First-principles data

With r2SCAN+rVV10, we obtain for Sr₄Se₃S (No. 166) a net magnetic moment μ of 0.00 Bohr magnetons per atom.

With r2SCAN, we obtain for LaAu (No. 62) a net magnetic moment μ of 0.00 Bohr magnetons per atom.

With r2SCAN+rVV10, we obtain for Zn₄Te₃Se (No. 215) a net magnetic moment μ of 0.00 Bohr magnetons per atom.

Calculations on ErFe6Ga6 (Immm) with r2SCAN (remark: 4f moments left out) yield a net magnetic moment μ of 1.00 Bohr magnetons per atom.